Computed values

compound  symmetry  case  theory  minimum O-Al distance [Å]
RuAl  Pm-3m  Ti-O pair (Ti on Al's site and interstitial O), CsCl type structure, 108-site supercell, 4.52 Å apart, sharing no host neighbours, O beside 2 Al and 1 Ru  DFT (r2SCAN)  1.81